Computed values

formula  functional  remark  result
the gas-phase ligand exchange WCl5 + SiH2Cl2 → WHCl4 + SiHCl3  PBE0-D3(BJ)//ωB97X-D3(BJ)  not checked against measurements; strong spin-orbit coupling is left out  enthalpy of reaction at 298 K -8.9 kJ/mol
gas-phase ligand exchange between SiCl(CH3)3 and AlCl3 to form SiCl2(CH3)2 and Al(CH3)Cl2  r2SCAN-D4//ωB97X-D3(BJ)  not checked against measurements  enthalpy of reaction at 298 K 39.6 kJ/mol
gas-phase reaction BF3 + H2O → BF2(OH) + HF  CCSD(T)//PBE0-D3(BJ)  -  reaction enthalpy at 298 K 10.0 kJ/mol
gas-phase reaction CH2CCHC(CH2)OH → CH2C(OH)CHCCH + H  optB88-vdW//PBE0-D3(BJ)  not checked against measurements  reaction enthalpy at 298 K 344.0 kJ/mol